First-principles data

- As1 Fe1 Te1 (P21/c), uniaxial [010] strain of -3%, laterally clamped: HISS (remark: without LO-TO splitting) top zone-centre optical mode 372 1/cm
- ordered Sn1.5Ge0.5C (Cm): BEEF-vdW volume 20.6 Å³/atom